the reactant complex of the gas-phase abstraction Rh(MeCp)(chd) + CH3 → Rh(cyclo[CH2CHCHCHCHCH])(MeCp) + CH4 (doublet; chd: 1,3-cyclohexadiene) was studied in ωB97X-D3(BJ), where its C–H distance (bond broken in the reaction) equals 1.10 Å, its bond order (Mayer) of the C–H bond broken on going from reactants to products equals 0.93, its carbon–hydrogen distance for the bond that the reaction forms equals 2.80 Å and its carbon-hydrogen bond order from Mayer analysis for the bond that the reaction forms equals 0.00.
The band of the O-H stretch of hydrogen-bonded OH bonded to Ga and In (one mode per cell) at the reacting site before the step O-H* + AlMe3 → O-AlMe2* + CH4 on a-InGaZnO4 surface at a coverage of 6.9 OH/nm² (1.2 nm² cell) was studied in rev-vdW-DF2 (remark: such values missed their lab check in r2SCAN+rVV10; one small patch, and a learned potential made the glass), where its harmonic vibrational wavenumber ν̃ equals 3225 cm⁻¹.
Within HSE06, defect complex of C_O and H near the interface of amorphous SiO2 on amorphous InGaZnO4 (6.7 Å into the amorphous InGaZnO4 from interface 2) (remark: one site in one model; one charge is only metastable; the glass itself may hold the carrier; the passivant doesn't stay bonded at the defect; a nearby site is lower; a lower state of another sort isn't counted; includes a wider rearrangement of the stack; an unsure charge correction; its depth differs with its charge; this method missed its lab check) is found to have a thermodynamic transition level ε(+7/+5) relative to the valence band maximum of amorphous InGaZnO4 of 2.79 eV and a thermodynamic transition level ε(+7/+3) relative to the valence band maximum of amorphous InGaZnO4 of 2.66 eV.
Within HISS, the O interstitial near the SiO2/4H-SiC(1-100) interface (0.0 Å into the 4H-SiC from interface 2, bonded to 2 Si at charge +1, bonded to 2 Si at charge -2) (remark: one site in one model; one charge is only metastable; the defect moves or rebonds away from this site; the same calculation in HSE06 missed its lab check) is found to have a (+1/0) charge transition level above the VBM of 4H-SiC of -0.02 eV.
Interstitial Re diffusion in RuSi in Pm-3m was studied in optB86b-vdW on r2SCAN geometries (remark: not checked against measurements), where its E_m (3D) equals 1.19 eV, its highest saddle-point energy along the Re diffusion path relative to bulk Re equals 8.53 eV, its true interstitial energy above the ground-state configuration on a host lattice site equals 0.78 eV and its migration barrier for purely interstitial diffusion, without occupying a host lattice site equals 0.41 eV.
Within r2SCAN with HSE06 band edges, a substitutional Cr impurity at the Al site (CrAl) in GaAl3P4 in P-43m (an ordered alloy) (remark: such peaks were too low in GaN; this method missed its lab check on levels) is found to have a vertical emission energy for radiative electron capture by the +1 state of 1.29 eV.
The Be-O pair (BeGa–OAs) in zinc-blende GaAs (charge -1, spin 1/2, about Cs symmetry, nucleus: As with 4 Ga at 2.44 to 2.46 Å, 2.46 Å from the atom with the most spin, mean of 2 alike) was studied in DD-PBE0 on HSE06 geometries (remark: this charge is never the stable one), where its ⁷⁵As NQCC equals 23.0 MHz and its Voronoi spin population of the atom equals 0.049 electrons.
Within harmonic transition-state theory on optB88-vdW//rev-vdW-DF2, the surface reaction Si2H6* → SiH3SiH2* + H* over CoSi(100) (Co/Si termination) at an iPr-dad coverage of 0.6 per nm² (1.56 nm² cell, iPr-dad: 1,4-diisopropyl-1,4-diazabutadiene) (remark: the same calculation in rev-vdW-DF2 missed its lab check on clean surfaces' barriers) is found to have a log10(k_rev/s⁻¹) at 300 °C, per site at unit coverages of 5.6 and a decadic logarithm of the reactive sticking coefficient at 300 °C in the absence of blocking by the layer of 0.0.
A substitutional Tc impurity at the Ge site (TcGe) in tetragonal GeO2 (charge -1, spin 1, about D2h symmetry, nucleus: O with 3 Ge at 1.85 to 1.93 Å, 3.47 Å from the atom with the most spin, mean of 4 alike) was studied in r2SCAN on HSE06 geometries, where its quadrupolar coupling constant χ of oxygen-17 equals 7.80 MHz and its Voronoi spin population of the atom equals 0.000 electrons.
The recoil ejection of In from the surface of clean (110) surface of In0.5Ga0.5As (kick 50° from the outward normal at a random open azimuth to the In atom, which has 3 In-As bonds to the surface and lies 0.71 Å below the highest atom, 1.46 nm² cell at 0 K) was studied in HSE06 on r2SCAN geometries (remark: not checked against measurements), where its neutral In removal energy at frozen geometry equals 5.30 eV.
Within r2SCAN+rVV10, Zn0.67Mg0.33O with 4.17% cation-site Ce doping compensated by 4.17% cation-site vacancies in the layered-hexagonal (h-BN-type) phase, layers held planar (stress-free, one quasi-random Zn28Mg16Ce2O48 cell) is found to have a crystal volume per cation-sublattice site of 22.75 Å3 and a c/a ratio of 1.268.
one He atom on free-standing graphene with a four-atom hole (one C and its three neighbours) was studied in r2SCAN+rVV10 (remark: r2SCAN+rVV10 missed its lab check on the few such cases measured), where its permeation transition-state energy relative to the gas phase equals 0.59 eV, its E_ads (physisorption, negative = bound) equals -0.014 eV and its penetration barrier relative to the physisorption minimum equals 0.61 eV.
Within HSE06 on r2SCAN geometries, an O atom (bonded to 3 Ga; 3.14 Å from the defect) at an O vacancy (charge 0; the missing O was bonded to 2 Ga and 2 Zn; nearest metals Ga at 1.6 Å, Ga at 1.8 Å, Zn at 2.5 Å, Zn at 2.6 Å and Zn at 2.8 Å) in amorphous Ga-Zn mixed oxide with a molar Ga-to-Zn ratio of 2:1 (remark: such values missed their lab check; a learned potential made the glass) is found to have a C_Q(¹⁷O) of 5.26 MHz.
The band of the bend of OH bonded to two Hf (mixed with the Ti-O stretch of O bonded to Hf and Ti; the 4th highest in wavenumber of 5 such; one mode per cell) at the reacting site after the step O-H* + TiCl4 → O-TiCl3* + HCl on hydroxylated m-HfO2(-111) (2.3 terminal OH and 2.3 μ-OH per nm²) (1.3 nm² cell) was studied in r2SCAN+rVV10 (remark: such values missed their lab check in r2SCAN+rVV10; the product may have lower forms), where its harmonic vibrational wavenumber ν̃ equals 815 cm⁻¹ and its harmonic wavenumber ν̃ of the deuterated analogue (D instead of H) equals 598 cm⁻¹.
Within transition-state theory on RPBE//r2SCAN+rVV10, the etch step (*O)2SiF2 + HF(g) + NH3(g) → (*O)SiF3 + *OH + NH3(g) (HF breaking the Si-O back bond, with NH3 as the proton's relay; once the site has reacted with 1 HF) on α-cristobalite SiO2(101) with 4.9 Q3 silanols per nm² (1.63 nm² cell) (remark: r2SCAN+rVV10 missed its lab check on barriers; a higher saddle may lie on the way; the products lie above the transition state) is found to have a log10 of the rate constant (s⁻¹) from the adsorbed state at 25 °C of 3.8, a log10 of the rate constant (s⁻¹) from the adsorbed state at 250 °C of 7.8 and a log10 of the rate constant (s⁻¹) from the adsorbed state at 600 °C of 10.0.
Ir on In's site in bixbyite In2O3 in Ia-3 (charge +3, spin 3/2, on the In site with 6 O at a mean 2.18 Å, about S6 symmetry, nucleus: Ir with 6 O at 1.93 Å, part of the defect and with the most spin) was studied in r2SCAN on HSE06 geometries (remark: transition-metal guests' couplings missed their lab check; the orbital term is left out, and may be large; the isotropic part lacks core polarization; in a test radical the isotropic part was over 25% off the all-electron value), where its anisotropic ¹⁹³Ir hyperfine constant b (A∥ = a + 2b) equals 0.16 MHz.
Within optB88-vdW//rev-vdW-DF2, the bond-breaking step CH3CH2I* → CH3CHI* + H* on oxygen-precovered molybdenum (110), 10.7 O nm⁻² (1.12 nm² cell) (remark: the same calculation in rev-vdW-DF2 missed its lab check on clean surfaces' barriers; the layer has a lower arrangement that the search missed; the layer rearranges into a higher form than its reference, and a lower one may exist; the clean surface's value is doubtful; further bonds break past the saddle) is found to have a ΔΔE_TS (covered − clean, each vs. gas phase) of 0.99 eV.
Within r2SCAN+rVV10, Al0.75Sc0.25N with 6.25% cation-site Hf doping compensated by 2.08% cation-site vacancies in the layered-hexagonal (h-BN-type) phase, layers held planar (clamped to the wurtzite phase's (0001) plane at -1% biaxial strain, one quasi-random Al32Sc12Hf3N48 cell) is found to have a N effective coordination number of 3.4 and an average bond distance of N to its bonded neighbors of 1.887 Å.
a complex of hydrogen with silicon-site gold close to where SiO2 meets (001)-oriented Si (3.6 Å into the Si from interface 1) was studied in HISS (remark: one site in one model; not checked against measurements), where its detachment energy of hydrogen as a free atom, with the charge state staying at +1 equals 2.42 eV, its detachment energy of hydrogen as a free atom, with the charge state staying at 0 equals 2.56 eV, its detachment energy of hydrogen as a free atom, with the charge state staying at -1 equals 2.24 eV, its detachment energy of hydrogen as a free atom, with the charge state staying at -2 equals 2.27 eV, its energy gained on binding a free hydrogen atom when the Fermi level lies at the valence band maximum of silicon equals 2.42 eV and its hydrogen binding energy referenced to the free atom for a Fermi level in the middle of the silicon band gap (positive when bound) equals 2.53 eV.
Within HSE06, a substitutional Ba impurity at the Bi site (BaBi) in rhombohedral Bi2Se3 in R-3m is found to have a d_NN(Ba–Se) at q = +1 of 3.12 Å, a distance of the Ba atom from the lattice site, charge +1 of 0.41 Å, a d_NN(Ba–Se) at q = -1 of 3.13 Å and a distance of the Ba atom from the lattice site, charge -1 of 0.19 Å.
Within HSE06, a substitutional Sb impurity at the Zn site (SbZn) in zinc-blende ZnTe (net spin 0 μB at charge +1 and 1 μB at charge 0) (remark: such values missed their lab check) is found to have an energy released on relaxing charge state +1 from the equilibrium geometry of charge state 0 to its own of 0.65 eV and an energy released on relaxing charge state 0 from the equilibrium geometry of charge state +1 to its own of 0.76 eV.
Within rev-vdW-DF2, SiH adsorbed on Si-terminated Mo3Si(110) precovered with 8.9 C per nm² (1.35 nm² cell) (remark: this method missed its lab check on clean surfaces; the surface itself rearranges; the layer rearranges into a higher form than its reference, and a lower one may exist; may include a further rebuilding of the surface) is found to have a reaction energy of formation from gaseous SiH4 and gaseous H2 of 0.01 eV.
vacancy-compensated Sc-doped Pca2₁ Hf0.5Zr0.5O2, Sc on 12.5% of cation sites and vacancies on 3.12% of O sites ((111) film at -2% biaxial strain, one quasi-random Hf14Zr14Sc4O62 cell, uniform polarization reversal through the tetragonal structure) was studied in HSE06 on r2SCAN+rVV10 geometries (remark: the polar phase is strongly distorted), where its computed band gap E_g (at the transition state) equals 5.35 eV.
Within rev-vdW-DF2, an ordered monolayer of the amine C10H6F17N (R-NH2 → RNH2*, R = 1H,1H,2H,2H-perfluorodecyl) on bare θ-TaN(0001), ending in Ta (remark: this kind of calculation missed its lab check) is found to have a packing density with the lowest energy per molecule among 2.69, 3.36 and 3.84 of 3.36 molecules/nm².